GdIn13Se21 (No. 1) was studied in hybrid DFT (HSE06), where its calculated band-gap energy equals 1.39 eV.

Within r²SCAN+rVV10, Be7Al2P2S4Cl6 (C222) is found to have a calculated band-gap energy of 3.46 eV.

Mn2Ir2Au2Al (No. 139) was studied in DFT (r2SCAN), where its calculated band-gap energy equals 0.00 eV.

Cs2K2Mg3F10 (Cmce) was studied in hybrid DFT (HSE06), where its calculated band-gap energy equals 8.54 eV.